Simulation summary

## RaPtP (space group P2$_1$3), (110) surface plane
r2SCAN results
γ$_{surf}$: 0.59 J/m2

## PtBe (space group Cmcm), (010) surface plane
PBE results
γ$_{surf}$: 1.47 J/m2

## HfGa$_2$ (space group I4$_1$/amd), (101) surface plane
r2SCAN results
γ$_{surf}$: 1.67 J/m2

## L12 La3In (space group Pm-3m), (110) surface
r2SCAN results
γ$_{surf}$: 0.96 J/m2

## Th2CoSi3 (space group Imm2), (103) surface, no spin
r2SCAN+rVV10 results
γ$_{surf}$: 1.70 J/m2

## KPt$_3$Si (space group Pm$\bar{3}$m), (210) surface plane
r2SCAN+rVV10 results
remark: perhaps lowered by a distortion
γ$_{surf}$: 0.28 J/m2

## L21 Ni$_2$ZrGa, (331) surface plane, without spin polarization
r2SCAN results
γ$_{surf}$: 1.88 J/m2

## PdSn3 (space group Cmce), (100) surface
r2SCAN+rVV10 results
γ$_{surf}$: 0.57 J/m2

## C15 SrIr$_2$, (111) surface plane, alternative termination
r2SCAN results
γ$_{surf}$: 1.36 J/m2

## BaInGeH (space group R$\bar{3}$m), (10$\bar{1}$1) surface plane
r2SCAN+rVV10 results
γ$_{surf}$: 0.61 J/m2

## CrBe$_3$ (space group Pm$\bar{3}$m), (111) surface plane, without spin polarization
PBE results
γ$_{surf}$: 3.19 J/m2

## TiNiSi-type LaPtSn (space group Pnma), (010) surface
r2SCAN+rVV10 results
γ$_{surf}$: 1.23 J/m2